Computed values

[r²SCAN] amorphous form of InGaZnO4, Ga atom (bonded to 4 O and 1 H; to 4 O without the defect; 2.07 Å from the defect) at interstitial H (charge -1; as H on metal; nearest metals Ga at 1.6 Å, Ga at 2.1 Å, Zn at 3.3 Å, In at 3.3 Å and Ga at 3.3 Å) (remark: not checked against measurements; a learned potential made the glass; usually not the lowest form at this charge; without the cell's charged background, about 0.2 eV higher per unit of positive charge; with the core hole its sign may differ): initial-state Ga 1s binding-energy shift (relative to its element's mean in the defect-free film) = 0.08 eV, initial-state Ga 1s binding-energy shift (relative to the same atom without the defect) = 0.07 eV